Simulation summary

| compound | system | method | remark | result |
|---|---|---|---|---|
| the gas-phase oxidative addition Pt(PF3)3 + HCl → PtHCl(PF3)3 | - | PBE0-D3(BJ)//ωB97X-D3(BJ) | the same calculation in ωB97M-V missed its lab check on transition metals' reaction enthalpies; the path may end in a higher isomer of the product | enthalpy of reaction at 298 K -22.8 kJ mol⁻¹ |
| freestanding (001)-oriented tetragonal Hf0.5Zr0.5O2 (P42/nmc) thin film with a thickness of 6 cation layers | indexed on a 3.6 × 3.6 × 5.2 Å cell, Hf and Zr in alternate planes, with 4 H2O taken up on each face per 26 Å² cell | r²SCAN+rVV10 | not checked against measurements; the film left that phase as it relaxed, and what it became depends on the search | interlayer spacing between cation layers 1 and 2 (numbered from the surface, averaged over both faces) 2.643 Å; interlayer spacing between cation layers 2 and 3 (numbered from the surface, averaged over both faces) 2.616 Å; interlayer spacing between cation layers 3 and 4 (numbered from the surface, averaged over both faces) 2.626 Å |